Simulation summary

When gamma-P3N5 (space group Imm2) (-2.4% biaxial strain in the (001) plane) is calculated with LDA, the maximum first-shell N–neighbour separation r_max is 1.714 Å and the strain component in the direction normal to (001) is 0.800 %.
When Zr3AlN (space group Cmcm) (-1.5% biaxial strain in the (001) plane) is calculated with PBE, the maximum first-shell N–neighbour separation r_max is 2.328 Å and the strain component in the direction normal to (001) is 1.027 %.
We ran rev-vdW-DF2 on boron nitride (space group Fmm2) (+2% uniaxial strain along [010]) and found that its maximum first-shell N–neighbour separation r_max is 1.449 Å and its mean lateral strain ε_lat is 0.002 %.
We ran rev-vdW-DF2 on Al3 B5 N8 (space group Pmm2) (at 1.5 GPa) and found that its maximum first-shell N–neighbour separation r_max is 1.714 Å and its volumetric strain is -3.774 %.